compound, symmetry, theory, remark, result
HgZnSeTe, R3m, PET-OMAD-S (machine-learned potential), -, Hill-averaged shear modulus G_H 16.00 GPa; polycrystalline Young's modulus (Hill) 43.13 GPa; elastic stiffness c11 67.94 GPa; elastic stiffness c12 32.80 GPa; elastic stiffness c13 34.94 GPa; elastic stiffness c33 88.80 GPa
Al₃InPAs₃, "Pmm2, No. 25", PET-OMAD-S (machine-learned potential), -, Hill-averaged shear modulus G_H 33.66 GPa; polycrystalline Young's modulus (Hill) 86.48 GPa; excess enthalpy over a mechanical mixture of Pmm2 In₄PAs₃ and Pmm2 Al₄PAs₃ 9.489 meV per atom; ν_VRH 0.284; estimated Vickers hardness (empirical correlation) 5.083 GPa; v_L (polycrystal) 5.288 km/s
NbWSe₃Te, "P3m1, No. 156", rVV10, -, Hill-averaged shear modulus G_H 22.78 GPa; polycrystalline Young's modulus (Hill) 58.38 GPa; elastic stiffness c11 124.1 GPa; elastic stiffness c12 42.52 GPa; elastic stiffness c13 13.45 GPa; elastic stiffness c33 56.00 GPa
MoSeTe, "P6̄m2, No. 187", rev-vdW-DF2, -, Hill-averaged shear modulus G_H 33.40 GPa; polycrystalline Young's modulus (Hill) 80.43 GPa; elastic stiffness c11 151.4 GPa; elastic stiffness c12 35.86 GPa
Pd₆Ge₂Si, "P6̄2m, No. 189", MACE-MPA-0 (machine-learned potential), -, Hill-averaged shear modulus G_H 50.41 GPa; polycrystalline Young's modulus (Hill) 136.9 GPa; elastic stiffness c11 231.6 GPa; elastic stiffness c12 130.2 GPa; elastic stiffness c13 140.1 GPa; elastic stiffness c33 172.6 GPa
Al2In2PAs3, Pmm2, PET-OMAD-S (machine-learned potential), -, Hill-averaged shear modulus G_H 29.59 GPa; polycrystalline Young's modulus (Hill) 76.80 GPa; excess enthalpy over a mechanical mixture of Pmm2 In₄PAs₃ and Pmm2 Al₄PAs₃ 11.92 meV per atom; ν_VRH 0.298; estimated Vickers hardness (empirical correlation) 4.468 GPa; v_L (polycrystal) 4.762 km/s
NbVN₂, "P3m1, No. 156", PET-OMat-S (machine-learned potential), -, Hill-averaged shear modulus G_H 30.19 GPa; polycrystalline Young's modulus (Hill) 86.53 GPa; elastic stiffness c11 244.8 GPa; elastic stiffness c12 188.7 GPa; elastic stiffness c13 200.3 GPa; elastic stiffness c33 295.0 GPa
TiIrO4, Cmmm, SevenNet-l3i5 (machine-learned potential), -, Hill-averaged shear modulus G_H 77.47 GPa; polycrystalline Young's modulus (Hill) 209.2 GPa; ν_VRH 0.350
Cd2AsI, R3m, PBEsol, doubtful, Hill-averaged shear modulus G_H 6.19 GPa; polycrystalline Young's modulus (Hill) 17.23 GPa; elastic stiffness c11 55.97 GPa; elastic stiffness c12 42.15 GPa; elastic stiffness c13 10.15 GPa; elastic stiffness c33 29.93 GPa
RbLi₂Au₃, "P3̄m1, No. 164", PET-MAD-S 1.6 (machine-learned potential), -, Hill-averaged shear modulus G_H 13.28 GPa; polycrystalline Young's modulus (Hill) 34.69 GPa; max. Γ phonon freq. (computed cell) 352.8 cm-1; ν_VRH 0.306; v_L (polycrystal) 2.405 km/s; polycrystalline transverse sound velocity 1.272 km/s
Ga10AlSbP12, P1, GFN1-xTB (tight binding), -, Hill-averaged shear modulus G_H 24.18 GPa; polycrystalline Young's modulus (Hill) 64.29 GPa; max. Γ phonon freq. (computed cell) 397.6 cm-1; excess enthalpy over a mechanical mixture of Cm Ga₅AlP₆ and Cm Ga₅SbP₆ 5.753 meV per atom; ν_VRH 0.330; v_L (polycrystal) 5.063 km/s
CoIr₂Si₆, "Immm, No. 71", PET-OMat-S (machine-learned potential), -, Hill-averaged shear modulus G_H 43.14 GPa; polycrystalline Young's modulus (Hill) 118.9 GPa; max. Γ phonon freq. (computed cell) 395.7 cm-1; ν_VRH 0.378; v_L (polycrystal) 5.354 km/s; polycrystalline transverse sound velocity 2.373 km/s
Ba₂SrCaTi₄O₁₂, "I4/mmm, No. 139", rigid-ion Morse (force field), -, Hill-averaged shear modulus G_H 88.42 GPa; polycrystalline Young's modulus (Hill) 225.5 GPa; max. Γ phonon freq. (computed cell) 736.0 cm-1; ν_VRH 0.275; v_L (polycrystal) 7.324 km/s; polycrystalline transverse sound velocity 4.080 km/s
Zn₄S₃O, "P4̄3m, No. 215", PBE, -, Hill-averaged shear modulus G_H 34.10 GPa; polycrystalline Young's modulus (Hill) 89.54 GPa; excess enthalpy over a mechanical mixture of F4̄3m ZnO and F4̄3m ZnS 67.70 meV per atom; ν_VRH 0.313; v_L (polycrystal) 5.390 km/s; polycrystalline transverse sound velocity 2.813 km/s
SnGeSi₂O₈, "C2, No. 5", MACE-MPA-0 (machine-learned potential), -, Hill-averaged shear modulus G_H 24.59 GPa; polycrystalline Young's modulus (Hill) 50.40 GPa; max. Γ phonon freq. (computed cell) 1042 cm-1; ν_VRH 0.025; v_L (polycrystal) 4.034 km/s; polycrystalline transverse sound velocity 2.816 km/s
K₄CdAs₂, "R3̄m, No. 166", r2SCAN, -, Hill-averaged shear modulus G_H 7.85 GPa; polycrystalline Young's modulus (Hill) 20.27 GPa; elastic stiffness c11 28.94 GPa; elastic stiffness c12 9.45 GPa; elastic stiffness c13 7.42 GPa; elastic stiffness c33 39.54 GPa
Zn₂SiGeN₄, "Pc, No. 7", PET-MAD-S 1.6 (machine-learned potential), -, Hill-averaged shear modulus G_H 112.2 GPa; polycrystalline Young's modulus (Hill) 281.5 GPa; max. Γ phonon freq. (computed cell) 860.2 cm-1; excess enthalpy over a mechanical mixture of Pna21 ZnGeN₂ and Pna21 ZnSiN₂ 4.208 meV per atom
Ca6SnGeO2, P4/mmm, SevenNet-0 (machine-learned potential), -, Hill-averaged shear modulus G_H 31.01 GPa; polycrystalline Young's modulus (Hill) 78.51 GPa; elastic stiffness c11 101.2 GPa; elastic stiffness c12 29.79 GPa; elastic stiffness c13 36.65 GPa; elastic stiffness c33 94.41 GPa
Ga₆PAs₅, "P3m1, No. 156", PBEsol, -, Hill-averaged shear modulus G_H 44.23 GPa; polycrystalline Young's modulus (Hill) 110.1 GPa; elastic stiffness c11 136.9 GPa; elastic stiffness c12 46.65 GPa
NiPd₃Ge₂Si₂, "Pm, No. 6", PET-OMat-S (machine-learned potential), -, Hill-averaged shear modulus G_H 46.97 GPa; polycrystalline Young's modulus (Hill) 126.3 GPa; max. Γ phonon freq. (computed cell) 355.6 cm-1; excess enthalpy over a mechanical mixture of Pmc21 Ni₂GeSi and Pmc21 Pd₂GeSi 21.54 meV per atom
CdSnSi2O7, C2, MACE-MPA-0 (machine-learned potential), -, Hill-averaged shear modulus G_H 60.36 GPa; polycrystalline Young's modulus (Hill) 159.1 GPa; max. Γ phonon freq. (computed cell) 1027 cm-1
FeCoPtNi, "Pmm2, No. 25", EAM (force field), -, Hill-averaged shear modulus G_H 51.23 GPa; polycrystalline Young's modulus (Hill) 140.5 GPa; ν_VRH 0.371; v_L (polycrystal) 4.370 km/s; polycrystalline transverse sound velocity 1.977 km/s; Debye temperature derived from elastic moduli 292.6 K
Mg4ZnHg3Se2Te6, Cm, MACE-MPA-0 (machine-learned potential), -, Hill-averaged shear modulus G_H 14.18 GPa; polycrystalline Young's modulus (Hill) 37.65 GPa; max. Γ phonon freq. (computed cell) 245.5 cm-1; excess enthalpy over a mechanical mixture of Pmm2 Mg₂Hg₂SeTe₃ and Pmm2 Mg₂Zn₂SeTe₃ 1.805 meV per atom; ν_VRH 0.327; v_L (polycrystal) 3.235 km/s
ordered Ta₀.₅Nb₀.₅, "Pm3̄m, No. 221", MACE-MPA-0 (machine-learned potential), -, Hill-averaged shear modulus G_H 20.13 GPa; polycrystalline Young's modulus (Hill) 58.16 GPa; ΔE_mix vs. Im3̄m Nb and Im3̄m Ta -3.787 meV per atom; ν_VRH 0.444; v_L (polycrystal) 4.016 km/s; polycrystalline transverse sound velocity 1.272 km/s
LiBe2PbGe, P4/nmm, PET-MAD-S 1.6 (machine-learned potential), -, Hill-averaged shear modulus G_H 15.32 GPa; polycrystalline Young's modulus (Hill) 42.19 GPa; elastic stiffness c11 69.23 GPa; elastic stiffness c12 62.63 GPa; elastic stiffness c13 31.67 GPa; elastic stiffness c33 126.2 GPa
Hf3TiC2N2, R3m, PET-OMAD-S (machine-learned potential), -, Hill-averaged shear modulus G_H 171.9 GPa; polycrystalline Young's modulus (Hill) 417.4 GPa; elastic stiffness c11 463.5 GPa; elastic stiffness c12 121.5 GPa; elastic stiffness c13 146.5 GPa; elastic stiffness c33 435.1 GPa
BeCd₂SSe₂, "Imm2, No. 44", PBE, -, Hill-averaged shear modulus G_H 23.03 GPa; polycrystalline Young's modulus (Hill) 60.69 GPa; ν_VRH 0.318; v_L (polycrystal) 4.169 km/s; polycrystalline transverse sound velocity 2.154 km/s
Y₄Ni₃PtSb₄, "P4̄3m, No. 215", SevenNet-l3i5 (machine-learned potential), -, Hill-averaged shear modulus G_H 34.56 GPa; polycrystalline Young's modulus (Hill) 92.87 GPa; max. Γ phonon freq. (computed cell) 203.9 cm-1; excess enthalpy over a mechanical mixture of F4̄3m YNiSb and F4̄3m YPtSb -2.399 meV per atom; ν_VRH 0.344; v_L (polycrystal) 4.373 km/s
CdZn4S4Te, R3m, PBE, -, Hill-averaged shear modulus G_H 25.29 GPa; polycrystalline Young's modulus (Hill) 66.23 GPa; elastic stiffness c11 92.53 GPa; elastic stiffness c12 41.80 GPa; elastic stiffness c13 35.51 GPa; elastic stiffness c33 112.0 GPa
Ga₃AlP₃Sb, "Pmm2, No. 25", GFN1-xTB (tight binding), -, Hill-averaged shear modulus G_H 34.10 GPa; polycrystalline Young's modulus (Hill) 87.42 GPa; max. Γ phonon freq. (computed cell) 367.9 cm-1
ordered CdTe₀.₅Se₀.₅, "P4̄m2, No. 115", bond-order (force field), -, Hill-averaged shear modulus G_H 18.79 GPa; polycrystalline Young's modulus (Hill) 49.28 GPa; excess enthalpy over a mechanical mixture of F4̄3m CdTe and F4̄3m CdSe 8.488 meV per atom; ν_VRH 0.311; v_L (polycrystal) 3.426 km/s; polycrystalline transverse sound velocity 1.792 km/s
ZrSnS₂Se₂, "Pm, No. 6", PBE+D3(BJ), doubtful, Hill-averaged shear modulus G_H 16.32 GPa; polycrystalline Young's modulus (Hill) 42.08 GPa; ν_VRH 0.289